{"formula": "PdIrTeO6", "sg": "P-31c", "case": "neutral Ir vacancy, Ir-rich", "xc": "r2SCAN", "remark": "ends as Pd on Ir's site beside a vacancy of Pd", "E_form [eV]": 2.34}
{"formula": "rutile O₂Sn", "sg": "P4₂/mnm", "case": "interstitial copper atom, growth conditions giving the lowest defect formation energy", "xc": "r²SCAN with HSE06 band edges", "formation energy with the Fermi level at midgap [eV]": 0.52}
{"formula": "amorphous Co₈₀Ta₂₀ (at.%)", "xc": "r2SCAN", "remark": "a learned potential made the glass; the density missed its lab check", "elastic modulus [GPa]": 164.035, "mean coordination by solid-angle shells": 12.555, "mean bond length by solid-angle shells [Å]": 2.596}
{"formula": "O₂SSeSr₂Zn₂", "sg": "P3m1", "case": "iron on the zinc site, crystallographic site 1c: x/a = 2/3, y/b = 1/3, z/c = 0.26", "xc": "r²SCAN with HSE06 band edges", "(-1/0) defect level below the bottom of the conduction band [eV]": 0.06}
{"formula": "WS2 on PbI2", "xc": "r²SCAN+rVV10 with HSE06 band edges", "conduction band offset ΔEc (positive if lower in the bottom layer) [eV]": 0.520}
{"formula": "filled skutterudite CeFe₄P₁₂", "sg": "Im-3", "case": "at T = 300 K", "xc": "r2SCAN", "Γ_4ph as a percentage of Γ_total for heat-carrying phonons": 3, "percentage of lattice thermal conductivity from wave-like tunnelling": 2}
{"formula": "wurtzite MgS", "xc": "r2SCAN", "Kurtz–Perry effective second-harmonic generation coefficient dKP [pm/V]": 0.67, "largest second-harmonic generation d coefficient for all-parallel polarisations [pm/V]": 0.80, "Miller δ [pm/V]": 0.032}
{"formula": "CdS", "sg": "P6₃mc", "xc": "r²SCAN+rVV10", "single-axis rms displacement u_rms (Cd, 298 K) [Å]": 0.140, "single-axis rms displacement u_rms (S, 298 K) [Å]": 0.126}
{"formula": "AuCuMn", "sg": "I4mm", "case": "197Au Mössbauer spectrum", "xc": "r2SCAN", "quadrupolar splitting for Au [mm/s]": -1.73, "Au-site Vzz [×10²¹ V/m²]": -16.3, "EFG asymmetry parameter η at the Au site": 0.00}
{"formula": "F₅OV₂", "sg": "P1", "xc": "r²SCAN+U", "V rms displacement from equilibrium along a, ⟨u_a²⟩^(1/2), at 298 K [Å]": 0.071, "root mean square displacement (RMSD) of V along the crystallographic b axis at 298 K [Å]": 0.070, "u_rms of V along c at 298 K [Å]": 0.069, "O rms displacement from equilibrium along a, ⟨u_a²⟩^(1/2), at 298 K [Å]": 0.090, "root mean square displacement (RMSD) of O along the crystallographic b axis at 298 K [Å]": 0.091, "u_rms of O along c at 298 K [Å]": 0.086}
{"formula": "HLiO₃Se", "sg": "P2₁2₁2₁", "xc": "r2SCAN", "Li rms displacement from equilibrium along a, ⟨u_a²⟩^(1/2), at 298 K [Å]": 0.145, "root mean square displacement (RMSD) of Li along the crystallographic b axis at 298 K [Å]": 0.143, "u_rms of Li along c at 298 K [Å]": 0.124, "H rms displacement from equilibrium along a, ⟨u_a²⟩^(1/2), at 298 K [Å]": 0.172, "root mean square displacement (RMSD) of H along the crystallographic b axis at 298 K [Å]": 0.158, "u_rms of H along c at 298 K [Å]": 0.198}
{"formula": "Hg₀.₅Cd₀.₅Se₀.₆₈₇₅Te₀.₃₁₂₅/InₓGa₁₋ₓAs (x = 0.875) heterostructure on InAs₀.₉₃₇₅Sb₀.₀₆₂₅(110)", "xc": "HSE06 + spin-orbit coupling", "calculated energy gap of the first layer [eV]": 0.349}